{"compound": "scheelite zirconium germanate (001)", "system": "d_slab = 5.3 Å", "method": "GGA-PBEsol", "average distance from each atom to its closest neighbor [Å]": 1.834, "z_max − z_min of the slab's atomic positions [Å]": 4.368, "shortest interatomic distance [Å]": 1.785}
{"compound": "AgAl", "space_group": "R-3m", "system": "(11-20) surface, 10.4 Å film", "method": "GGA-PBE", "average distance from each atom to its closest neighbor [Å]": 2.757, "z_max − z_min of the slab's atomic positions [Å]": 8.793, "shortest interatomic distance [Å]": 2.690}
{"compound": "lithium gallium telluride (LiGaTe2)", "space_group": "#160", "system": "(11-20) slab, d_slab = 8.7 Å", "method": "GGA-PBEsol", "average distance from each atom to its closest neighbor [Å]": 2.573, "z_max − z_min of the slab's atomic positions [Å]": 7.850, "shortest interatomic distance [Å]": 2.465}
{"compound": "CdHgZn3S5 (11-20)", "space_group": "#160", "system": "d_slab = 5.9 Å", "method": "GGA-PBEsol", "average distance from each atom to its closest neighbor [Å]": 2.312, "z_max − z_min of the slab's atomic positions [Å]": 4.542, "shortest interatomic distance [Å]": 2.241}
{"compound": "Al2B3As5", "space_group": "R3m", "system": "(11-20) surface, 7.2 Å film", "method": "GGA-PBEsol", "average distance from each atom to its closest neighbor [Å]": 2.121, "z_max − z_min of the slab's atomic positions [Å]": 6.600, "shortest interatomic distance [Å]": 2.008}
{"compound": "GaAlPSb (11-20)", "space_group": "#160", "system": "d_slab = 6.2 Å", "method": "GGA-PBEsol", "average distance from each atom to its closest neighbor [Å]": 2.431, "z_max − z_min of the slab's atomic positions [Å]": 4.927, "shortest interatomic distance [Å]": 2.330}
{"compound": "VSeTe", "space_group": "#164", "system": "2D sheet, N = 3 layers", "method": "rev-vdW-DF2", "average distance from each atom to its closest neighbor [Å]": 2.563, "separation of the outermost nuclei along the surface normal [Å]": 16.59, "average spacing between neighboring layers [Å]": 6.627}
{"compound": "GaAlP2 (100)", "space_group": "#115", "system": "d_slab = 5.8 Å", "method": "LDA", "average distance from each atom to its closest neighbor [Å]": 2.322, "z_max − z_min of the slab's atomic positions [Å]": 4.233, "shortest interatomic distance [Å]": 2.303}
{"compound": "Pb6S5Se (10-10)", "space_group": "#164", "system": "d_slab = 7.3 Å", "method": "GGA-PBEsol", "average distance from each atom to its closest neighbor [Å]": 2.717, "z_max − z_min of the slab's atomic positions [Å]": 6.224, "shortest interatomic distance [Å]": 2.680}
{"compound": "Ga2AlAs3", "system": "(11-20)-cut slab, ~8 Å thick ({110} of the parent cubic lattice), outermost As replaced by Sb", "method": "GGA-PBEsol", "average distance from each atom to its closest neighbor [Å]": 2.472, "separation of the outermost nuclei along the surface normal [Å]": 7.096, "distance from a substituent to the closest unsubstituted atom of the slab [Å]": 2.578}
{"compound": "D019 Ti3Sn", "space_group": "P63/mmc", "system": "(0001) surface, 9.5 Å film", "method": "GGA-PBE", "average distance from each atom to its closest neighbor [Å]": 2.810, "z_max − z_min of the slab's atomic positions [Å]": 7.715, "shortest interatomic distance [Å]": 2.771}
{"compound": "MnAu2", "space_group": "I4/mmm", "system": "(001) surface, 13.0 Å film", "method": "GGA-PBEsol", "average distance from each atom to its closest neighbor [Å]": 2.747, "z_max − z_min of the slab's atomic positions [Å]": 11.51, "shortest interatomic distance [Å]": 2.739}
{"compound": "delta′-dititanium nitride (110)", "space_group": "#141", "system": "d_slab = 7.3 Å", "method": "GGA-PBEsol", "average distance from each atom to its closest neighbor [Å]": 1.987, "z_max − z_min of the slab's atomic positions [Å]": 5.717, "shortest interatomic distance [Å]": 1.916}
{"compound": "RuCuAl4", "space_group": "I422", "system": "(100) surface, 11.9 Å film", "method": "r²SCAN", "average distance from each atom to its closest neighbor [Å]": 2.479, "z_max − z_min of the slab's atomic positions [Å]": 9.967, "shortest interatomic distance [Å]": 2.414}
{"compound": "LaTaO4", "space_group": "P2/c", "system": "(010) surface, 11.3 Å film", "method": "r²SCAN", "average distance from each atom to its closest neighbor [Å]": 1.980, "z_max − z_min of the slab's atomic positions [Å]": 10.30, "shortest interatomic distance [Å]": 1.835}
{"compound": "Ge3H", "system": "2D sheet, chlorine replacing the outermost hydrogen", "method": "GGA-PBEsol", "average distance from each atom to its closest neighbor [Å]": 2.310, "separation of the outermost nuclei along the surface normal [Å]": 11.64, "distance from a substituent to the closest unsubstituted atom of the slab [Å]": 2.165}